Formula; Symmetry; Functional; Remark; Energy of mixing ΔE_mix (reference states: Sn₇Ge₆Si₃ and Sn₇Ge₆Pb₃, both in space group Pm) [meV/atom]
Sn₇Ge₆PbSi₂; Pm; optB88-vdW; doubtful: it includes the strain energy of another functional's geometry; 17.79
ordered Sn₃.₅Ge₃Si₀.₅Pb; Pm; optB88-vdW; doubtful: it includes the strain energy of another functional's geometry; 12.15